* YSb3Se6 [P21/m]: HSE06 with spin-orbit coupling offset of the lowest direct bandgap above the fundamental bandgap (HSE06 hybrid functional with spin–orbit interaction) 0.06 eV, decrease in the HSE06 bandgap on including SOC 0.07 eV
* Bi2Pb4Se7 [C2/m]: HSE06 with spin-orbit coupling offset of the lowest direct bandgap above the fundamental bandgap (HSE06 hybrid functional with spin–orbit interaction) 0.11 eV, decrease in the HSE06 bandgap on including SOC 0.42 eV
* PtSe [P42/mmc]: HSE06 with spin-orbit coupling offset of the lowest direct bandgap above the fundamental bandgap (HSE06 hybrid functional with spin–orbit interaction) 0.12 eV, decrease in the HSE06 bandgap on including SOC -0.15 eV
* BiTeSe [C2/m]: HSE06 with spin-orbit coupling offset of the lowest direct bandgap above the fundamental bandgap (HSE06 hybrid functional with spin–orbit interaction) 0.05 eV, decrease in the HSE06 bandgap on including SOC 0.37 eV